First-principles data

1. CuAgBr2 (R3m): DFT (PBEsol) volume per atom 25.1 Å³/atom
2. GaP (F-43m), with the lattice vectors of GaAs: PBE0 computed band gap 1.92 eV [expt.: unstrained GaP (zincblende, F-43m): band gap = 2.25 eV (300 K)]